{"compound": "Sc2Zr2Se5S", "space_group": "Pm", "method": "DFT (LDA)", "DOS within ~0.4 eV of EF [states/eV per atom]": 0.320}
{"compound": "L10 MnPt", "system": "Ag_{Mn} defect, 1 of 16 replaced", "method": "DFT-PBEsol", "DOS within ~0.4 eV of EF [states/eV per atom]": 0.628, "near-EF spin polarization [%]": 5.50, "net magnetic moment of the simulation cell (spin only) [μ_B]": 3.672, "largest atomic spin magnetic moment [μ_B]": 3.605}
{"compound": "Sc5ZrSb6", "space_group": "C2/m", "system": "neutral Sc vacancy (site 3 of 3), 48-atom cell", "method": "rVV10", "DOS within ~0.4 eV of EF [states/eV per atom]": 0.286}
{"compound": "Sn2Mn2Ba", "space_group": "No. 139", "system": "V_{Sn}⁰ defect, 25-atom host supercell", "method": "DFT-PBEsol", "DOS within ~0.4 eV of EF [states/eV per atom]": 0.639, "net magnetic moment of the simulation cell (spin only) [μ_B]": 0.031, "largest atomic spin magnetic moment [μ_B]": 3.555, "near-EF spin polarization [%]": -4.81}